Simulation summary

At the optB88-vdW level, MoSnSe₄ (space group P6̄m2, no. 187) (remark: doubtful: it includes the strain energy of another functional's geometry) shows a formation energy per atom of -0.27 eV/atom.
At the DFT-PBEsol level, ScAlCO (space group P6₃mc, no. 186) shows a formation energy per atom of -1.78 eV/atom.
At the PET-OMat-S (machine-learned potential) level, CdMgTe2 (space group P3m1) shows a formation energy per atom of -0.67 eV/atom.
At the DFT-PBE level, hexagonal GST147 (remark: doubtful: it includes the strain energy of another functional's geometry) shows a formation energy per atom of -0.12 eV/atom. Experimentally, it has a formation enthalpy of -135.32 kJ/mol (layered tetradymite-like, 298 K, silver-saturated, extrapolated from 455-505 K, EMF of galvanic cells).
According to DFT-PBE, pilsenite (Bi₄Te₃) (remark: doubtful: it includes the strain energy of another functional's geometry) has a formation energy per atom of -0.16 eV/atom.
According to DFT-PBEsol, ZrNbC2 (space group R-3m) has a formation energy per atom of -0.83 eV/atom.
At the DFT-PBE level, VMnFe4 (space group P-6m2) (remark: doubtful) shows a formation energy per atom of 0.02 eV/atom.
According to DFT-PBE, InSe (indium(II) selenide) (space group Pnnm, no. 58) has a formation energy per atom of -0.48 eV/atom. In experiments on InSe (rhombohedral, R3m), the formation enthalpy is -118 kJ/mol (298 K).
According to PBEsol+D3(BJ), Ag2ClI (space group R-3m) (remark: doubtful: it includes the strain energy of another functional's geometry) has a formation energy per atom of -0.34 eV/atom.
At the r²SCAN+D3(BJ) level, InGaNAs (space group Cm, no. 8) shows a formation energy per atom of -0.03 eV/atom.
At the DFT-PBE level, La₂RuAlO₆ (space group P4/mmm, no. 123) (remark: doubtful: it includes the strain energy of another functional's geometry) shows a formation energy per atom of -2.55 eV/atom.
At the SevenNet-l3i5 (machine-learned potential) level, V₂MnFe (space group P4/mmm, no. 123) shows a formation energy per atom of -0.28 eV/atom.
At the WC level, VSnSe4 (space group P-3m1) (remark: doubtful: it includes the strain energy of another functional's geometry) shows a formation energy per atom of -0.45 eV/atom.
According to DFT-PBE, a sheet of TaMoS₂Se₂ has a formation energy per atom of -0.85 eV/atom.
According to MACE-MPA-0 (machine-learned potential), Fe₄Pt (space group I4/mmm, no. 139) has a formation energy per atom of -0.06 eV/atom.
At the PET-OMAD-S+D3(BJ) (machine-learned potential) level, AgTaS₃ (space group R3c, no. 161) shows a formation energy per atom of -0.64 eV/atom.